DFT results

[r²SCAN] Mn2Pd9Zn in No. 123: PDOS(EF) of manganese 3d orbitals per eV per atom of Mn = 0.22, PDOS(EF) of palladium 4d orbitals per eV per atom of Pd = 0.94, PDOS(EF) of zinc 3d orbitals per eV per atom of Zn = 0.012
[r²SCAN] Ca3Cu2Ge3 in No. 63: PDOS(EF) of calcium 3d orbitals per eV per atom of Ca = 0.27, PDOS(EF) of copper 3d orbitals per eV per atom of Cu = 0.14, PDOS(EF) of germanium 4s orbitals per eV per atom of Ge = 0.018, PDOS(EF) of germanium 4p orbitals per eV per atom of Ge = 0.53
[r²SCAN] Gd4Ni6Al23 in C2/m: PDOS(EF) of gadolinium 5d orbitals per eV per atom of Gd = 0.41, PDOS(EF) of gadolinium 4f orbitals per eV per atom of Gd = 0.043, PDOS(EF) of nickel 3d orbitals per eV per atom of Ni = 0.19, PDOS(EF) of aluminum 3p orbitals per eV per atom of Al = 0.17
[r²SCAN] Fr2Au2Tl in No. 15: PDOS(EF) of gold 5d orbitals per eV per atom of Au = 0.032, PDOS(EF) of thallium 6s orbitals per eV per atom of Tl = 0.026, PDOS(EF) of thallium 6p orbitals per eV per atom of Tl = 0.89
[r²SCAN] Ba3Pd2Pt7 in R-3m: PDOS(EF) of barium 5d orbitals per eV per atom of Ba = 0.11, PDOS(EF) of palladium 4d orbitals per eV per atom of Pd = 0.56, PDOS(EF) of platinum 5d orbitals per eV per atom of Pt = 0.59
[r²SCAN] Y8As3PS4 in No. 166: PDOS(EF) of yttrium 4d orbitals per eV per atom of Y = 0.51, PDOS(EF) of arsenic 4s orbitals per eV per atom of As = 0.003, PDOS(EF) of arsenic 4p orbitals per eV per atom of As = 0.086, PDOS(EF) of phosphorus 3p orbitals per eV per atom of P = 0.068, PDOS(EF) of sulfur 3p orbitals per eV per atom of S = 0.066
[r²SCAN] RaAl4 in No. 139: PDOS(EF) of radium 6d orbitals per eV per atom of Ra = 0.19, PDOS(EF) of aluminum 3p orbitals per eV per atom of Al = 0.18
[r2SCAN+U] AlCrTiO6 in No. 102: PDOS(EF) of aluminum 3p orbitals per eV per atom of Al = 0.006, PDOS(EF) of chromium 3d orbitals per eV per atom of Cr = 0.21, PDOS(EF) of titanium 3d orbitals per eV per atom of Ti = 0.013, PDOS(EF) of oxygen 2p orbitals per eV per atom of O = 0.030
[r²SCAN] Cu3Ag2Ga8 in No. 10: PDOS(EF) of copper 3d orbitals per eV per atom of Cu = 0.10, PDOS(EF) of silver 4d orbitals per eV per atom of Ag = 0.072, PDOS(EF) of gallium 4s orbitals per eV per atom of Ga = 0.091, PDOS(EF) of gallium 4p orbitals per eV per atom of Ga = 0.30
[r²SCAN] La2NiPdC in No. 123: PDOS(EF) of lanthanum 5d orbitals per eV per atom of La = 0.49, PDOS(EF) of lanthanum 4f orbitals per eV per atom of La = 0.049, PDOS(EF) of nickel 3d orbitals per eV per atom of Ni = 0.46, PDOS(EF) of palladium 4d orbitals per eV per atom of Pd = 0.092, PDOS(EF) of carbon 2p orbitals per eV per atom of C = 0.20
[r²SCAN] Y2RhSi3 in No. 69: PDOS(EF) of yttrium 4d orbitals per eV per atom of Y = 0.31, PDOS(EF) of rhodium 4d orbitals per eV per atom of Rh = 0.18, PDOS(EF) of silicon 3p orbitals per eV per atom of Si = 0.12
[r2SCAN+rVV10] Ca2ScHfBi4 in No. 10: PDOS(EF) of calcium 3d orbitals per eV per atom of Ca = 0.13, PDOS(EF) of scandium 3d orbitals per eV per atom of Sc = 0.19, PDOS(EF) of hafnium 5d orbitals per eV per atom of Hf = 0.20, PDOS(EF) of bismuth 6s orbitals per eV per atom of Bi = 0.003, PDOS(EF) of bismuth 6p orbitals per eV per atom of Bi = 0.32
[r²SCAN] HfTi3Ni2 in Cmcm: PDOS(EF) of hafnium 5d orbitals per eV per atom of Hf = 0.93, PDOS(EF) of titanium 3d orbitals per eV per atom of Ti = 1.01, PDOS(EF) of nickel 3d orbitals per eV per atom of Ni = 0.33
[r²SCAN] Ni2CuSi4 in R-3m: PDOS(EF) of nickel 3d orbitals per eV per atom of Ni = 0.19, PDOS(EF) of copper 3d orbitals per eV per atom of Cu = 0.11, PDOS(EF) of silicon 3p orbitals per eV per atom of Si = 0.22
[r²SCAN] ordered Hf0.25Zr0.75 in No. 59: PDOS(EF) of hafnium 5d orbitals per eV per atom of Hf = 0.60, PDOS(EF) of zirconium 4d orbitals per eV per atom of Zr = 0.67
[r²SCAN] YSc2AlO in No. 123: PDOS(EF) of yttrium 4d orbitals per eV per atom of Y = 1.01, PDOS(EF) of scandium 3d orbitals per eV per atom of Sc = 1.10, PDOS(EF) of aluminum 3p orbitals per eV per atom of Al = 0.086, PDOS(EF) of oxygen 2p orbitals per eV per atom of O = 0.071
[r²SCAN] ordered Ta1.5Nb1.5Sb in No. 25: PDOS(EF) of tantalum 5d orbitals per eV per atom of Ta = 0.38, PDOS(EF) of niobium 4d orbitals per eV per atom of Nb = 0.39, PDOS(EF) of antimony 5s orbitals per eV per atom of Sb = 0.004, PDOS(EF) of antimony 5p orbitals per eV per atom of Sb = 0.022
[r²SCAN] Mg2Pd6Cu in No. 136: PDOS(EF) of palladium 4d orbitals per eV per atom of Pd = 0.17, PDOS(EF) of copper 3d orbitals per eV per atom of Cu = 0.093
[r²SCAN] MnFeCo2Ga4 in C2/m: PDOS(EF) of manganese 3d orbitals per eV per atom of Mn = 0.33, PDOS(EF) of iron 3d orbitals per eV per atom of Fe = 0.60, PDOS(EF) of cobalt 3d orbitals per eV per atom of Co = 0.44, PDOS(EF) of gallium 4s orbitals per eV per atom of Ga = 0.010, PDOS(EF) of gallium 4p orbitals per eV per atom of Ga = 0.095
[r2SCAN+rVV10] AgSn2Se4 in No. 82: PDOS(EF) of silver 4d orbitals per eV per atom of Ag = 0.038, PDOS(EF) of tin 5s orbitals per eV per atom of Sn = 0.29, PDOS(EF) of tin 5p orbitals per eV per atom of Sn = 0.084, PDOS(EF) of selenium 4p orbitals per eV per atom of Se = 0.37
[r²SCAN] α-CeAl3 in No. 194: PDOS(EF) of cerium 5d orbitals per eV per atom of Ce = 0.56, PDOS(EF) of cerium 4f orbitals per eV per atom of Ce = 1.78, PDOS(EF) of aluminum 3p orbitals per eV per atom of Al = 0.24
[r²SCAN] Y2Rh3ZnSi4 in No. 115: PDOS(EF) of yttrium 4d orbitals per eV per atom of Y = 0.64, PDOS(EF) of rhodium 4d orbitals per eV per atom of Rh = 0.50, PDOS(EF) of zinc 3d orbitals per eV per atom of Zn = 0.021, PDOS(EF) of silicon 3p orbitals per eV per atom of Si = 0.37
[r²SCAN] Hf8Pd3Zn in No. 123: PDOS(EF) of hafnium 5d orbitals per eV per atom of Hf = 0.56, PDOS(EF) of palladium 4d orbitals per eV per atom of Pd = 0.22, PDOS(EF) of zinc 3d orbitals per eV per atom of Zn = 0.010
[r²SCAN] LiY3Rh2 in No. 164: PDOS(EF) of yttrium 4d orbitals per eV per atom of Y = 0.57, PDOS(EF) of rhodium 4d orbitals per eV per atom of Rh = 0.20
[r²SCAN] Ca2Rh4PtB4 in Fmmm: PDOS(EF) of calcium 3d orbitals per eV per atom of Ca = 0.052, PDOS(EF) of rhodium 4d orbitals per eV per atom of Rh = 0.11, PDOS(EF) of platinum 5d orbitals per eV per atom of Pt = 0.12, PDOS(EF) of boron 2p orbitals per eV per atom of B = 0.075
[r²SCAN] Sr2Ru2Rh3B4 in Fmmm: PDOS(EF) of strontium 4d orbitals per eV per atom of Sr = 0.24, PDOS(EF) of ruthenium 4d orbitals per eV per atom of Ru = 0.65, PDOS(EF) of rhodium 4d orbitals per eV per atom of Rh = 0.45, PDOS(EF) of boron 2p orbitals per eV per atom of B = 0.30
[r²SCAN] YMgAg2 in Fm-3m: PDOS(EF) of yttrium 4d orbitals per eV per atom of Y = 1.51, PDOS(EF) of silver 4d orbitals per eV per atom of Ag = 0.057
[r²SCAN] Sr2Ir3CuSb4 in No. 115: PDOS(EF) of strontium 4d orbitals per eV per atom of Sr = 0.34, PDOS(EF) of iridium 5d orbitals per eV per atom of Ir = 0.59, PDOS(EF) of copper 3d orbitals per eV per atom of Cu = 0.14, PDOS(EF) of antimony 5s orbitals per eV per atom of Sb = 0.038, PDOS(EF) of antimony 5p orbitals per eV per atom of Sb = 0.37
[r²SCAN] Ti2Nb in No. 59: PDOS(EF) of titanium 3d orbitals per eV per atom of Ti = 0.83, PDOS(EF) of niobium 4d orbitals per eV per atom of Nb = 0.76
[r²SCAN] Ta2Ga2Al in No. 15: PDOS(EF) of tantalum 5d orbitals per eV per atom of Ta = 0.77, PDOS(EF) of gallium 4s orbitals per eV per atom of Ga = 0.015, PDOS(EF) of gallium 4p orbitals per eV per atom of Ga = 0.11, PDOS(EF) of aluminum 3p orbitals per eV per atom of Al = 0.14
[r²SCAN] Sc6GeSb2Se3 in C2/m: PDOS(EF) of scandium 3d orbitals per eV per atom of Sc = 0.59, PDOS(EF) of germanium 4s orbitals per eV per atom of Ge = 0.002, PDOS(EF) of germanium 4p orbitals per eV per atom of Ge = 0.067, PDOS(EF) of antimony 5s orbitals per eV per atom of Sb = 0.003, PDOS(EF) of antimony 5p orbitals per eV per atom of Sb = 0.090, PDOS(EF) of selenium 4p orbitals per eV per atom of Se = 0.051
[r²SCAN] Sc4Pd5Pt4 in No. 87: PDOS(EF) of scandium 3d orbitals per eV per atom of Sc = 0.43, PDOS(EF) of palladium 4d orbitals per eV per atom of Pd = 0.15, PDOS(EF) of platinum 5d orbitals per eV per atom of Pt = 0.25